crystal	symmetry	system	theory	Mo magnetic moment [μB]
Cu (copper)	Fm-3m	molybdenum as a solute on the (111) face, (557) vicinal, no reconstruction, ⟨110⟩/{100} steps, terrace width 12.4 Å, Mo terrace adatom (fcc hollow), Mo–Mo separation 7.6 Å along the step direction	DFT-PBEsol	3.4